Calculated properties

Q: What does r2SCAN give for amorphous Mo0.59Ta0.41 (remark: a learned potential made the glass)?
A: The harmonic heat capacity (500 K) is 0.187 J/(g K) and the harmonic heat capacity (600 K) is 0.188 J/(g K).

Q: What does r2SCAN+rVV10 give for a-C38H33Si29 (2.379 g/cm3) (remark: a learned potential made the glass)?
A: The harmonic heat capacity (500 K) is 1.25 J/(g K) and the harmonic heat capacity (600 K) is 1.37 J/(g K).